{"formula": "amorphous InGaZnO_x (In/Ga/Zn molar ratio 3/2/1)", "case": "O atom (bonded to 1 In, 1 Ga and 1 Zn at 1.92 to 2.06 Å), no defects, quench #2", "xc": "r2SCAN", "remark": "such values missed their lab check; a learned potential made the glass", "¹⁷O QCC (C_Q) [MHz]": 4.47, "quadrupole asymmetry parameter η": 0.22}
{"formula": "melt-quenched amorphous InGaZnO₄ (quench rate 270 K/ps)", "case": "O atom (bonded to 1 In, 1 Ga and 2 Zn; 3.82 Å from the defect) at an O vacancy (charge 0; the missing O was bonded to 2 In and 1 Zn; nearest metals Zn at 1.7 Å, In at 1.9 Å, In at 2.4 Å, Zn at 2.9 Å and Zn at 3.1 Å)", "xc": "r2SCAN", "remark": "such values missed their lab check; a learned potential made the glass", "¹⁷O QCC (C_Q) [MHz]": 3.22, "quadrupole asymmetry parameter η": 0.86}
{"formula": "amorphous In-Ga-Zn oxide (In:Ga:Zn = 1:3:2)", "case": "O atom (bonded to 2 In and 1 Ga; 3.71 Å from the defect) at an O vacancy holding one H (charge +1; as H on metal; the missing O was bonded to 2 Ga and 1 Zn; nearest metals Ga at 1.9 Å, Zn at 1.9 Å, Ga at 2.4 Å, Ga at 3.7 Å and Zn at 3.9 Å)", "xc": "HSE06 on r2SCAN geometries", "remark": "such values missed their lab check; a learned potential made the glass", "¹⁷O QCC (C_Q) [MHz]": -4.05}
{"formula": "amorphous InGaZnO_x (In/Ga/Zn molar ratio 1/1/2)", "case": "O atom (bonded to 2 In, 1 Ga and 1 Zn; 3.78 Å from the defect) at interstitial H (charge -1; as H on metal; nearest metals Zn at 1.8 Å, In at 1.9 Å, Zn at 2.9 Å, Ga at 3.0 Å and Zn at 3.2 Å)", "xc": "r2SCAN", "remark": "such values missed their lab check; a learned potential made the glass; usually not the lowest form at this charge; the sign means little, as η is near 1", "¹⁷O QCC (C_Q) [MHz]": -3.48, "quadrupole asymmetry parameter η": 0.98}
{"formula": "amorphous In-Ga-Zn oxide (In:Ga:Zn = 10:1:1)", "case": "O atom (bonded to 3 In; 2.78 Å from the defect) at an O vacancy (charge +2; the missing O was bonded to 4 In; nearest metals In at 2.1 Å, In at 2.3 Å, In at 2.7 Å, In at 2.9 Å and In at 3.2 Å)", "xc": "HSE06 on r2SCAN geometries", "remark": "such values missed their lab check; a learned potential made the glass", "¹⁷O QCC (C_Q) [MHz]": 5.91}
{"formula": "amorphous In-Ga-Zn oxide (In:Ga:Zn = 3:1:2)", "case": "O atom (bonded to 2 In and 1 Ga at 1.82 to 2.15 Å), defect-free, quenched sample 3", "xc": "r2SCAN", "remark": "such values missed their lab check; a learned potential made the glass", "¹⁷O QCC (C_Q) [MHz]": 4.42, "quadrupole asymmetry parameter η": 0.23}
{"formula": "amorphous InGaZnO_x (In/Ga/Zn molar ratio 2/3/1)", "case": "O atom (bonded to 3 Ga at 1.89 to 1.95 Å), no defects, quench #2", "xc": "r2SCAN", "remark": "such values missed their lab check; a learned potential made the glass", "¹⁷O QCC (C_Q) [MHz]": 4.77, "quadrupole asymmetry parameter η": 0.34}
{"formula": "glassy Ga₂O₃", "case": "O atom (bonded to 3 Ga; 3.37 Å from the defect) at an O vacancy holding one H (charge +1; as H on metal; the missing O was bonded to 3 Ga; nearest metals Ga at 1.8 Å, Ga at 2.0 Å, Ga at 2.3 Å, Ga at 3.1 Å and Ga at 3.2 Å)", "xc": "HSE06 on r2SCAN geometries", "remark": "such values missed their lab check; a learned potential made the glass", "¹⁷O QCC (C_Q) [MHz]": 6.60}
{"formula": "amorphous InGaZnO_x (In/Ga/Zn molar ratio 5/1/6)", "case": "O atom (bonded to 2 In and 2 Zn at 2.01 to 2.29 Å), no defects, quench #3", "xc": "r2SCAN with semicore states", "remark": "such values missed their lab check; a learned potential made the glass", "¹⁷O QCC (C_Q) [MHz]": -3.23}
{"formula": "amorphous InGaZnO_x (In/Ga/Zn molar ratio 2/1/1)", "case": "O atom (bonded to 1 Ga and 2 Zn; to 1 Ga and 3 Zn without the defect; 2.71 Å from the defect) at an O vacancy holding one H (charge +1; as H on metal; the missing O was bonded to 1 Ga and 2 Zn; nearest metals Ga at 1.9 Å, Zn at 2.0 Å, Zn at 2.8 Å, Zn at 3.0 Å and Zn at 3.3 Å)", "xc": "LAK on r2SCAN geometries", "remark": "such values missed their lab check; a learned potential made the glass", "¹⁷O QCC (C_Q) [MHz]": 5.19}
{"formula": "amorphous In-Ga-Zn oxide (In:Ga:Zn = 5:1:3)", "case": "O atom (bonded to 4 In; 3.23 Å from the defect) at interstitial H (charge +1; as a hydroxyl; nearest metals In at 2.5 Å, In at 2.7 Å, Zn at 2.8 Å, In at 2.9 Å and In at 3.0 Å)", "xc": "r2SCAN", "remark": "such values missed their lab check; a learned potential made the glass", "¹⁷O QCC (C_Q) [MHz]": -1.05, "quadrupole asymmetry parameter η": 0.75}
{"formula": "Ga-Zn-O in the amorphous phase (Ga:Zn at. ratio 1:1)", "case": "O atom (bonded to 1 Ga and 3 Zn; 3.97 Å from the defect) at an O vacancy holding two H (charge 0; as two H on metals; the missing O was bonded to 2 Ga and 2 Zn; nearest metals Ga at 1.9 Å, Zn at 2.3 Å, Zn at 2.7 Å, Zn at 3.0 Å and Ga at 3.0 Å)", "xc": "LAK on r2SCAN geometries", "remark": "such values missed their lab check; a learned potential made the glass; the sign means little, as η is near 1", "¹⁷O QCC (C_Q) [MHz]": -2.61}
{"formula": "amorphous In-Ga-Zn oxide (In:Ga:Zn = 2:1:2)", "case": "O atom (bonded to 2 In and 2 Zn at 2.07 to 2.10 Å), defect-free, quenched sample 2", "xc": "LAK on r2SCAN geometries", "remark": "such values missed their lab check; a learned potential made the glass", "¹⁷O QCC (C_Q) [MHz]": -1.67}
{"formula": "amorphous InGaZnO_x (In/Ga/Zn molar ratio 4/2/3)", "case": "O atom (bonded to 2 Ga and 1 Zn; to 2 Ga and 2 Zn without the defect; 2.44 Å from the defect) at an O vacancy holding one H (charge -1; as H on metal; the missing O was bonded to 1 In, 1 Ga and 2 Zn; nearest metals Zn at 1.6 Å, In at 2.0 Å, In at 2.2 Å, Zn at 2.3 Å and Ga at 3.0 Å)", "xc": "LAK on r2SCAN geometries", "remark": "such values missed their lab check; a learned potential made the glass; it may ionize in a larger cell; metals trap two of the electrons, and in HSE06 such forms are almost never as stable as charge +1", "¹⁷O QCC (C_Q) [MHz]": 4.44}
{"formula": "In-Zn-O in the amorphous phase (In:Zn at. ratio 1:3)", "case": "O atom (bonded to 4 Zn; 2.58 Å from the defect) at interstitial H (charge +1; as a hydroxyl; nearest metals Zn at 2.3 Å, Zn at 2.4 Å, Zn at 2.5 Å, Zn at 2.6 Å and Zn at 2.7 Å)", "xc": "LAK on r2SCAN geometries", "remark": "such values missed their lab check; a learned potential made the glass", "¹⁷O QCC (C_Q) [MHz]": 2.51}
{"formula": "In-Zn-O in the amorphous phase (In:Zn at. ratio 1:1)", "case": "O atom (bonded to 2 In and 2 Zn; 3.37 Å from the defect) at an O vacancy holding one H (charge +1; as H on metal; the missing O was bonded to 1 In and 3 Zn; nearest metals Zn at 1.9 Å, Zn at 2.0 Å, Zn at 2.1 Å, Zn at 2.7 Å and In at 3.0 Å)", "xc": "HSE06 on r2SCAN geometries", "remark": "such values missed their lab check; a learned potential made the glass; includes a lasting rearrangement of the glass; the sign means little, as η is near 1", "¹⁷O QCC (C_Q) [MHz]": -1.01}
{"formula": "amorphous InGaZnO_x (In/Ga/Zn molar ratio 1/3/6)", "case": "O atom (bonded to 1 In, 1 Ga and 2 Zn; 2.57 Å from the defect) at an O vacancy (charge 0; the missing O was bonded to 1 In, 2 Ga and 1 Zn; nearest metals Ga at 1.6 Å, Ga at 1.7 Å, Zn at 1.8 Å, In at 2.8 Å and Ga at 3.2 Å)", "xc": "HSE06 on r2SCAN geometries", "remark": "such values missed their lab check; a learned potential made the glass", "¹⁷O QCC (C_Q) [MHz]": -2.88}
{"formula": "amorphous In-Ga-Zn oxide (In:Ga:Zn = 1:2:1)", "case": "O atom (bonded to 2 In and 1 Ga; 3.44 Å from the defect) at interstitial H (charge -1; as H on metal; nearest metals In at 1.8 Å, In at 2.6 Å, In at 3.2 Å, In at 3.4 Å and Ga at 3.4 Å)", "xc": "HSE06 on r2SCAN geometries", "remark": "such values missed their lab check; a learned potential made the glass; usually not the lowest form at this charge", "¹⁷O QCC (C_Q) [MHz]": 4.43}
{"formula": "glassy In₂O₃", "case": "O atom (bonded to 4 In; 3.36 Å from the defect) at an O vacancy holding one H (charge +1; as H on metal; the missing O was bonded to 3 In; nearest metals In at 2.0 Å, In at 2.2 Å, In at 2.5 Å, In at 3.2 Å and In at 3.7 Å)", "xc": "HSE06 on r2SCAN geometries", "remark": "such values missed their lab check; a learned potential made the glass", "¹⁷O QCC (C_Q) [MHz]": -1.99}
{"formula": "In-Zn-O in the amorphous phase (In:Zn at. ratio 1:2)", "case": "O atom (bonded to 2 In and 2 Zn at 1.94 to 2.34 Å), no defects, quench #2", "xc": "HSE06 on r2SCAN geometries", "remark": "such values missed their lab check; a learned potential made the glass; the sign means little, as η is near 1", "¹⁷O QCC (C_Q) [MHz]": -2.21}
{"formula": "In-Zn-O in the amorphous phase (In:Zn at. ratio 1:5)", "case": "O atom (bonded to 1 In and 3 Zn at 1.96 to 2.20 Å), no defects, quench #2", "xc": "HSE06 on r2SCAN geometries", "remark": "such values missed their lab check; a learned potential made the glass", "¹⁷O QCC (C_Q) [MHz]": -2.00}